Relaxed structures from a DFT study of P on C's site near the interface of SiO2 on the polar faces of 4H-SiC

They can include metastable forms and reference structures, such as a clean host or a free molecule. Learned potentials proposed many of the starting structures, and made any amorphous part.

A periodic cell (C181H16O126PSi240, charge -1), relaxed in HSE06:
564
Lattice="10.6704 11.089 0 -11.524 11.089 0 -0.8096 0.6209 25.9901" pbc="T T T"
C 4.06 4.632 0.514
C 3.633 15.721 0.508
C 3.169 7.623 0.637
C 2.741 18.711 0.637
C 0.971 5.299 0.738
C -4.941 6.862 0.712
C 6.154 6.86 0.716
C -2.823 9.029 0.715
C 8.27 9.029 0.712
C -3.562 12.134 0.741
C 7.539 12.132 0.743
C -6.593 12.721 0.659
C 4.508 12.72 0.66
C 0.544 16.385 0.732
C 1.885 2.379 0.776
C -1.083 3.052 0.812
C -1.912 6.067 0.817
C 0.183 8.288 0.815
C -5.793 9.816 0.792
C 5.306 9.815 0.791
C -8.78 10.557 0.775
C 2.319 10.559 0.769
C -0.673 11.2 0.778
C 10.425 11.195 0.794
C 1.46 13.468 0.769
C -1.51 14.138 0.8
C -4.493 14.977 0.79
C 6.607 14.978 0.787
C -2.339 17.153 0.812
C -0.245 19.375 0.815
Si 2.753 5.851 1.184
Si -7.898 13.986 1.246
Si 3.2 13.985 1.242
Si 2.325 16.938 1.179
Si -6.222 8.085 1.341
Si 4.876 8.085 1.343
Si -4.064 10.325 1.282
Si 7.033 10.325 1.285
Si -5.789 16.216 1.306
Si 5.309 16.217 1.3
Si 0.608 3.579 1.403
Si -2.361 4.32 1.404
Si -0.226 6.584 1.449
Si -3.243 7.32 1.36
Si 1.895 8.817 1.353
Si -1.115 9.498 1.389
Si -7.064 11.042 1.374
Si 4.035 11.041 1.371
Si -10.064 11.748 1.399
Si 1.033 11.749 1.391
Si -4.929 13.262 1.362
Si 6.171 13.263 1.36
Si 0.18 14.665 1.396
Si -2.788 15.406 1.4
Si -0.653 17.669 1.445
Si -3.671 18.408 1.357
Si 1.467 19.904 1.355
Si -1.545 20.583 1.393
Si -1.892 12.452 1.509
Si 9.206 12.451 1.515
C 2.751 5.842 3.131
C 2.323 16.931 3.126
C -3.222 7.319 3.239
C -6.221 8.072 3.221
C 4.876 8.071 3.222
C 1.905 8.804 3.237
C -4.064 10.312 3.197
C 7.034 10.312 3.197
C -7.063 11.036 3.249
C 4.034 11.035 3.244
C -4.932 13.239 3.244
C 6.168 13.24 3.241
C -7.904 13.987 3.17
C 3.193 13.987 3.163
C -5.798 16.199 3.202
C 5.3 16.201 3.197
C -3.649 18.406 3.237
C 1.477 19.893 3.238
C 0.62 3.608 3.275
C -2.362 4.358 3.271
C -0.222 6.572 3.297
C -1.098 9.521 3.266
C -10.055 11.756 3.272
C 1.041 11.756 3.265
C -1.924 12.475 3.339
C 9.175 12.476 3.344
C 0.191 14.696 3.268
C -2.79 15.445 3.268
C -0.649 17.658 3.295
C -1.527 20.606 3.269
Si 2.341 4.127 3.83
Si 4.447 6.341 3.83
Si -4.507 8.571 3.839
Si 6.59 8.571 3.84
Si -6.216 14.476 3.85
Si 4.881 14.476 3.844
Si 1.913 15.214 3.822
Si 4.019 17.429 3.825
Si 0.21 1.895 3.93
Si -0.653 4.845 3.899
Si -3.661 5.595 3.858
Si 1.497 7.072 3.857
Si -1.516 7.804 3.895
Si -7.492 9.306 3.87
Si 3.606 9.307 3.87
Si 0.618 10.025 3.886
Si -2.372 10.749 3.905
Si 8.724 10.749 3.906
Si -5.354 11.517 3.867
Si 5.743 11.517 3.865
Si -8.34 12.268 3.865
Si 2.757 12.267 3.859
Si -0.217 12.983 3.925
Si -3.227 13.721 3.896
Si 7.871 13.722 3.894
Si -1.081 15.931 3.896
Si -4.089 16.683 3.859
Si 1.069 18.159 3.854
Si -1.945 18.89 3.895
Si 0.19 21.113 3.887
C 2.343 4.127 5.737
C -3.657 5.598 5.744
C 4.451 6.344 5.728
C 1.493 7.073 5.747
C -4.509 8.566 5.733
C 6.587 8.566 5.734
C 5.741 11.506 5.748
C -6.214 14.471 5.745
C 4.884 14.471 5.737
C 1.912 15.218 5.725
C -4.086 16.685 5.747
C 4.023 17.434 5.724
C 1.064 18.163 5.745
C 0.2 1.898 5.798
C -0.654 4.852 5.772
C -1.513 7.809 5.772
C -7.492 9.305 5.759
C 3.606 9.305 5.756
C 0.621 10.03 5.775
C -2.375 10.754 5.781
C 8.722 10.755 5.779
C -5.356 11.506 5.755
C -8.341 12.263 5.762
C 2.756 12.263 5.752
C -0.229 12.987 5.793
C -3.23 13.721 5.771
C 7.871 13.723 5.766
C -1.084 15.938 5.77
C -1.943 18.895 5.772
C 0.192 21.119 5.776
Si 0.64 3.63 6.383
Si -2.37 4.362 6.371
Si 2.762 5.847 6.387
Si -0.215 6.581 6.374
Si -3.234 7.329 6.362
Si -6.215 8.067 6.368
Si 4.88 8.068 6.374
Si 1.909 8.798 6.392
Si -1.085 9.533 6.403
Si -4.083 10.276 6.396
Si 7.011 10.28 6.396
Si -7.062 11.026 6.391
Si 4.035 11.027 6.39
Si -10.044 11.758 6.405
Si 1.056 11.76 6.403
Si -1.946 12.484 6.387
Si 9.15 12.485 6.386
Si -4.941 13.227 6.378
Si 6.159 13.227 6.37
Si -7.912 13.983 6.39
Si 3.181 13.984 6.378
Si 0.212 14.718 6.379
Si -2.8 15.451 6.373
Si -5.798 16.202 6.363
Si 5.3 16.201 6.356
Si 2.333 16.933 6.379
Si -0.646 17.667 6.37
Si -3.665 18.418 6.365
Si 1.479 19.887 6.388
Si -1.517 20.62 6.401
C -2.365 4.362 8.241
C -0.211 6.587 8.245
C -3.236 7.338 8.233
C 6.158 13.22 8.238
C -2.797 15.449 8.246
C -5.802 16.205 8.243
C 5.297 16.206 8.232
C -0.642 17.672 8.242
C -3.668 18.425 8.236
C 0.644 3.632 8.256
C 2.758 5.845 8.282
C -6.213 8.067 8.258
C 4.881 8.066 8.261
C -9.192 8.799 8.274
C 1.908 8.797 8.273
C -1.084 9.539 8.283
C -4.084 10.28 8.282
C 7.011 10.284 8.277
C -7.064 11.023 8.283
C 4.032 11.025 8.273
C -10.046 11.761 8.29
C 1.052 11.765 8.281
C -1.949 12.481 8.255
C 9.149 12.482 8.252
C -4.947 13.218 8.255
C -7.913 13.978 8.285
C 3.178 13.982 8.262
C 0.215 14.719 8.252
C 2.329 16.934 8.271
C -1.516 20.625 8.28
Si -1.059 3.108 8.844
Si -1.934 6.119 8.819
Si -1.485 14.197 8.844
Si 6.563 14.949 8.822
Si -4.537 14.95 8.833
Si -2.366 17.209 8.821
Si 1.052 5.35 8.912
Si -4.933 6.834 8.881
Si -7.91 7.567 8.909
Si 3.188 7.573 8.923
Si 0.204 8.307 8.906
Si -2.797 9.05 8.904
Si -5.79 9.785 8.918
Si 5.303 9.79 8.928
Si -8.767 10.524 8.912
Si 2.331 10.527 8.918
Si -11.765 11.268 8.905
Si -0.657 11.27 8.911
Si -3.653 12.008 8.908
Si 7.442 12.009 8.908
Si -6.645 12.743 8.937
Si 4.454 12.751 8.917
Si -9.616 13.493 8.923
Si 1.484 13.491 8.918
Si -7.493 15.702 8.92
Si 3.605 15.697 8.908
Si 0.624 16.435 8.906
Si -5.368 17.928 8.893
Si -0.231 19.39 8.896
Si -3.235 20.141 8.903
C -1.046 3.095 10.701
C -1.936 6.125 10.663
C -1.476 14.185 10.7
C -4.548 14.938 10.681
C 6.56 14.946 10.665
C -2.367 17.214 10.666
C 1.049 5.345 10.816
C -4.931 6.837 10.773
C -7.906 7.57 10.81
C 3.19 7.572 10.83
C 0.198 8.299 10.793
C -2.797 9.051 10.798
C -5.791 9.786 10.819
C 5.308 9.786 10.81
C -8.771 10.526 10.797
C 2.314 10.527 10.782
C -11.768 11.274 10.791
C -0.665 11.283 10.799
C -3.656 12.01 10.808
C 7.446 12.015 10.813
C 4.455 12.775 10.796
C -9.62 13.5 10.825
C 1.482 13.502 10.822
C -7.491 15.701 10.825
C 3.609 15.706 10.807
C 0.622 16.428 10.812
C -5.367 17.923 10.788
C -0.232 19.381 10.78
C -3.233 20.139 10.793
C -6.65 12.74 10.861
Si -2.368 4.358 11.08
Si -2.796 15.447 11.082
Si -1.52 1.426 11.444
Si -5.327 5.096 11.368
Si -0.26 6.567 11.389
Si -3.214 7.303 11.38
Si -9.202 8.799 11.408
Si 1.904 8.818 11.431
Si -1.073 9.552 11.4
Si -4.08 10.281 11.434
Si 7 10.287 11.437
Si -10.057 11.765 11.4
Si 1.063 11.766 11.415
Si -1.949 12.513 11.431
Si -4.924 13.252 11.439
Si 6.158 13.256 11.416
Si -5.758 16.186 11.389
Si 2.337 16.932 11.44
Si -0.687 17.647 11.386
Si -3.65 18.394 11.383
Si -1.512 20.628 11.382
Si 0.598 3.624 11.451
Si 2.758 5.85 11.46
Si -6.198 8.061 11.454
Si 4.894 8.082 11.476
Si -7.078 10.999 11.475
Si -7.929 13.993 11.496
Si 3.186 13.984 11.479
Si 0.176 14.704 11.452
Si 4.018 11.049 11.55
C -2.36 4.339 12.802
C -2.793 15.431 12.804
C -5.279 5.092 13.245
C -1.493 20.632 13.246
C -0.299 6.527 13.281
C -3.196 7.273 13.274
C -9.217 8.795 13.28
C 1.865 8.784 13.313
C -1.066 9.569 13.275
C -4.084 10.276 13.323
C 7.039 10.28 13.325
C -10.051 11.765 13.255
C 1.049 11.785 13.281
C 6.187 13.291 13.327
C -5.711 16.158 13.271
C 2.353 16.952 13.341
C -0.712 17.613 13.282
C -3.629 18.359 13.278
C -1.517 1.449 13.416
C 0.558 3.625 13.401
C 2.771 5.851 13.366
C 4.918 8.032 13.426
C -6.181 8.056 13.394
C -7.081 10.98 13.398
C -1.979 12.537 13.376
C -4.911 13.258 13.366
C 3.162 14.038 13.434
C 0.124 14.705 13.412
C -7.948 14.007 13.455
Si -0.912 4.791 13.832
Si -3.462 5.437 13.775
Si -1.499 7.819 13.836
Si -3.181 13.968 13.849
Si -1.337 15.877 13.835
Si -3.892 16.524 13.785
Si -1.927 18.891 13.83
Si -2.752 2.881 13.857
Si -6.544 6.298 13.903
Si 4.545 6.27 13.938
Si 1.393 7.048 13.92
Si -10.475 10.042 13.872
Si 0.647 10.071 13.902
Si -2.373 10.774 13.916
Si 8.757 10.761 13.916
Si 4.922 14.513 13.928
Si 0.992 18.16 13.879
Si 0.218 1.871 13.978
Si 2.237 4.187 14.042
Si -4.437 8.523 13.951
Si 6.663 8.534 13.966
Si -7.544 9.214 14.022
Si -5.359 11.516 13.964
Si -8.369 12.235 13.954
Si -0.271 12.951 13.982
Si -6.179 14.488 13.95
Si 1.81 15.293 14.032
Si 5.945 11.598 14.12
Si 2.643 12.37 14.122
Si 3.5 9.015 14.203
C -2.387 4.403 15.118
P 4.063 10.945 15.051
C -2.812 15.486 15.119
H 0.833 18.243 15.325
H 1.16 7.011 15.362
O -6.297 6.168 15.531
O -1.559 7.943 15.468
O -10.415 10.211 15.517
O 0.785 10.297 15.539
O -2.375 10.507 15.55
O 8.833 10.472 15.534
O -1.976 18.99 15.462
O 0.424 1.655 15.636
O 4.754 6.075 15.568
O 3.111 8.322 15.649
O -4.111 8.555 15.584
O 7.013 8.578 15.595
O -7.773 8.95 15.642
O -5.468 11.542 15.585
O 6.506 11.949 15.64
O -8.577 12.121 15.585
O -0.358 12.643 15.639
O -6.004 14.66 15.584
O 5.086 14.725 15.559
O 1.537 15.63 15.634
O 1.98 4.45 15.664
O 2.082 12.723 15.67
Si -2.616 8.997 16.115
Si -2.997 20.078 16.112
H -2.406 4.44 16.204
Si -10.002 11.633 16.209
H -2.828 15.52 16.205
Si 0.916 11.766 16.262
Si -6.373 15.92 16.527
Si 4.761 16.002 16.493
H -0.767 1.759 17.002
H -1.331 12.771 17.028
Si -8.032 8.26 17.1
Si 5.887 11.969 17.145
Si 1.966 16.243 17.073
O 2.007 17.857 17.081
Si 2.36 4.987 17.15
Si 2.976 8.071 17.228
Si -5.341 11.845 17.153
O 2.361 6.58 17.382
O -4.134 12.892 17.361
O -7.669 15.518 17.409
O 3.446 15.677 17.372
O -4.812 5.258 17.624
O 4.453 12.639 17.612
O -2.338 8.943 17.683
O 6.89 13.086 17.73
O -5.303 16.317 17.667
O -2.721 20.037 17.678
O -6.579 8.2 17.789
O 4.471 8.217 17.816
O 6.031 10.466 17.787
O -9.877 11.499 17.813
O 1.124 11.494 17.837
O -6.681 12.543 17.762
O -1.135 1.488 17.852
O -5.055 10.414 17.873
O -1.577 12.669 17.96
O -9.031 9.106 18.055
O 1.994 9.053 18.066
O 1.454 4.351 18.326
O 1.076 15.704 18.311
Si -2.978 13.276 18.42
Si -2.406 2.207 18.495
O -2.865 14.897 18.549
O -2.16 3.814 18.59
Si -5.526 9.062 18.635
Si 5.552 9.132 18.58
O -2.1 6.51 18.78
O -2.605 17.608 18.768
Si -2.705 8.006 18.942
Si -9.617 10.331 18.935
Si 1.439 10.31 18.924
Si -3.148 19.13 18.935
O -4.318 8.057 19.006
O 6.766 8.135 18.969
Si 4.105 13.342 19.038
Si -5.202 5.052 19.223
Si -6.979 13.273 19.183
O 2.528 13.682 19.21
Si -5.693 16.11 19.262
O -8.542 13.605 19.412
O 4.963 14.633 19.424
Si -2.337 5.098 19.549
O -6.073 14.557 19.465
Si -2.875 16.194 19.521
Si 1.448 14.798 19.616
Si 1.851 3.615 19.717
H -6.197 6.015 19.688
O 0.052 10.019 19.69
H -6.754 17.008 19.708
O -0.349 21.142 19.681
O -3.39 12.574 19.817
O 7.961 12.558 19.892
O -6.215 9.514 20.012
O 4.89 9.599 19.965
O -3.85 5.185 20.107
O -8.56 10.648 20.147
O 2.511 10.664 20.11
O 4.539 12.269 20.159
O 0.075 14.126 20.157
O -4.359 16.346 20.151
O 0.495 2.956 20.309
O -2.102 8.649 20.279
O -6.504 12.205 20.288
O -2.52 19.781 20.263
Si 4.061 10.808 20.607
Si -7.017 10.734 20.676
O -1.776 15.96 20.675
O -1.3 4.889 20.769
Si -1.029 9.709 20.841
Si -1.416 20.801 20.846
O 2.4 4.65 20.872
O 2.019 15.716 20.857
O -1.854 11.006 21.34
Si -2.863 12.274 21.304
Si -0.951 14.703 21.282
Si -0.515 3.619 21.404
Si 8.33 12.265 21.407
O 9.34 10.997 21.462
O -1.987 13.568 21.744
O 1.059 6.714 21.768
O 0.652 17.761 21.754
O -1.549 2.504 21.902
O -0.269 9.015 22.092
O -0.64 20.06 22.058
Si 1.669 5.269 22.186
O -6.572 10.662 22.235
O 4.51 10.76 22.167
O -4.177 12.038 22.24
O 6.953 12.029 22.249
Si 1.25 16.308 22.159
O -0.002 15.295 22.475
O 0.447 4.246 22.567
Si 0.192 7.64 22.773
Si -0.208 18.691 22.759
Si -5.478 11.525 23.08
Si 5.626 11.535 23.061
O -1.12 6.789 23.232
O -1.532 17.857 23.218
O 2.575 5.539 23.498
O 2.124 16.561 23.497
O -6.314 12.653 23.848
O 4.813 12.653 23.866
O 0.738 18.983 24.045
O -2.258 4.459 24.137
O 1.146 7.927 24.054
O -2.69 15.545 24.127
O -7.427 14.785 24.237
O 3.712 14.785 24.248
O -6.018 5.996 24.324
O -7.158 8.187 24.287
O -4.419 8.25 24.303
O 3.938 8.176 24.287
O 6.139 10.616 24.275
O -4.933 10.654 24.315
O -1.767 13.117 24.339
O -6.431 17.074 24.337
O -4.838 19.322 24.311
O -1.309 2.037 24.385
O -8.724 10.109 24.351
O 2.389 10.116 24.351
O -2.385 10.376 24.36
O -11.103 11.228 24.365
O 0.004 11.249 24.352
O -8.906 12.664 24.387
O 2.208 12.67 24.382
O -2.829 21.482 24.368
Si -1.499 5.875 24.499
Si -1.923 16.956 24.492
Si -7.836 16.267 24.62
Si 3.261 16.258 24.613
Si -5.777 7.516 24.837
Si 5.322 7.51 24.842
Si -8.655 8.556 24.779
Si 2.444 8.562 24.78
Si 7.304 9.673 24.849
Si -7.456 13.29 24.767
Si 3.66 13.289 24.77
Si -3.782 9.675 24.854
Si -9.602 11.314 24.926
Si 1.505 11.322 24.919
Si -1.462 11.626 24.908
Si 9.634 11.623 24.929
Si -2.291 3.123 25.084
Si -2.726 14.207 25.069
O -0.093 5.667 25.318
O -0.518 16.744 25.312
O -2.539 6.763 25.376
O -4.078 13.233 25.357
O 7.032 13.227 25.358
O -2.955 17.849 25.371
H 0.992 3.007 25.672
H -0.648 8.863 25.711
H -6.634 10.449 25.691
H 4.469 10.447 25.689
H 0.567 14.097 25.665
H -5.272 15.585 25.687
H 5.831 15.586 25.683
H -1.076 19.952 25.711
